DFT results

According to PBEsol, a two-dimensional structure of GeO₂Sn (remark: doubtful: the cell and its end members may not have kept one structure) has a mixing enthalpy ΔH_mix with respect to SnO and GeO in the same 2D structure of -7.259 meV/atom.